Simulation summary

gas-phase dissociation SbMe2 → SbMe + CH3 by CCSD(T)//ωB97X-D3(BJ) (remark: not checked against measurements) → bond dissociation energy (BDE) at 0 K 2.21 eV
a-InGaZnO (In:Ga:Zn = 1:1:4), O atom (bonded to 1 In and 3 Zn; 3.97 Å from the defect) at an O vacancy holding one H (charge -1; as H on metal; the missing O was bonded to 2 Ga and 1 Zn; nearest metals Ga at 1.8 Å, Zn at 1.9 Å, Ga at 2.7 Å, Ga at 3.1 Å and Ga at 3.4 Å) by r²SCAN (remark: such values missed their lab check; a learned potential made the glass; it may ionize in a larger cell; metals trap two of the electrons, and in HSE06 such forms are almost never as stable as charge +1) → ¹⁷O quadrupolar coupling constant C_Q 2.82 MHz, η (EFG) 0.60
α-quartz SiO2 (P3221), F on O's site next to Hf on Si's site, charge +1, atom: F with 1 Si at 1.59 Å, part of the defect by PBEsol ΔSCF on r2SCAN geometries (remark: such values missed their lab check, which had only other elements) → F 1s BE shift referenced to the fluorine-on-oxygen defect with charge +1 -3.15 eV
Co(0001) bearing 4.8 terrace F per nm², etch step *CoF + *F → CoF2(g) (the Co is an adatom, and takes F from the terrace), cell area 0.84 nm² by rev-vdW-DF2//r2SCAN+rVV10 (remark: not checked against measurements; the initial surface has a lower form) → ΔE_rxn before desorption of the products -0.14 eV
hydrogenated amorphous silicon, with 10% H (modelled as H12Si108), reaction Si-Si + NH3 → Si-NH2 + H-Si of one molecule with one Si-Si bond, at one 2.45 Å bond picked for a low product, with the attacked Si bonded to 1 H and 3 Si, and the leaving Si to 4 Si at angles of 109°, 119° and 122° to the bond by r2SCAN+rVV10 (remark: barely checked against measurements; a learned potential made the glass; other bonds change too; probably about 0.2 eV too low, to judge by coupled cluster on molecules; the highest of 2 saddles; includes the molecule's move from another atom, where it may react more easily) → activation energy relative to the molecule's lowest-energy state next to the bond 1.89 eV
[Ru(C6H5N3)(H2O)5]²⁺ in aqueous solution, octahedral, singlet, ligand bound by 1 ring N, protonated at ring N; ligand, in any protonation state: benzotriazole by B3LYP-D4/C-PCM with no outer waters → harmonic wavenumber of the highest-frequency mode 3808 1/cm
Ru (0001), bare, reaction [C4H7O]* + Ru(dmbd)(CO)3 → [C4H7O]Ru(dmbd)(CO)2* + CO (Ru(dmbd)(CO)3 = tricarbonyl(2,3-dimethylbutadiene)ruthenium) at a full inhibitor layer of butanal (bound by butanal → C4H7O* + ½ H2; 3.8 per nm²), less one molecule per cell,, supercell area of 1.57 nm² by r2SCAN+rVV10 (remark: a spectator ligand has slipped on or left its metal) → Bader net atomic charge of the reacting O at the saddle point -1.13 e, Bader net atomic charge of the reacting Ru at the saddle point 0.84 e, Bader net atomic charge of the reacting C at the saddle point 1.17 e
pair of neutral Be and Na atoms in vacuum, lowest state found, E(AB) − E(A) − E(B) by scalar-relativistic LDA (remark: not checked against measurements) → interatomic potential energy U(r) at r = 0.25 Å 706.0 eV, interatomic potential energy U(r) at r = 0.3 Å 495.4 eV, interatomic potential energy U(r) at r = 0.35 Å 369.0 eV, interatomic potential energy U(r) at r = 0.4 Å 277.7 eV, interatomic potential energy U(r) at r = 0.45 Å 208.7 eV, interatomic potential energy U(r) at r = 0.5 Å 157.0 eV
transition state of the gas-phase reaction HfCp2Cl2 + SiH3OH → Hf(OSiH3)CpCl2 + CpH, singlet path; second reactant: a molecular model of a lone silanol, in its smallest model; surface modeled: silica by ωB97X-D3(BJ) → length of the forming H–C bond 1.36 angstrom, Mayer's bond order for the nascent hydrogen-carbon bond 0.52
CH3NH2 adsorbed on Al/Ni-terminated NiAl(110) by r2SCAN+rVV10//rev-vdW-DF2 (remark: the same calculation in rev-vdW-DF2 missed its lab check on binding energies) → adsorption free energy in the harmonic approximation at 200 °C and 10 Pa 0.06 eV, adsorption free energy in the harmonic approximation at 300 °C and 10 Pa 0.30 eV, adsorption free energy in the harmonic approximation at 400 °C and 10 Pa 0.54 eV
the gas-phase reaction Cl2 → 2 Cl by a collision-limit estimate on PBE0-D3(BJ) with Lindemann falloff (remark: not checked against measurements) → decadic logarithm of the maximum rate coefficient in s⁻¹ at 300 °C in 100 Pa of N2 -15.1
SiCl3F on Si-terminated C54-TiSi2(111) by r2SCAN+rVV10//rev-vdW-DF2 (remark: the same calculation in rev-vdW-DF2 missed its lab check) → adsorption energy (negative values indicate binding) -0.37 eV, formation energy with HF(g), SiH4(g), HCl(g) and H2(g) as reference species -4.24 eV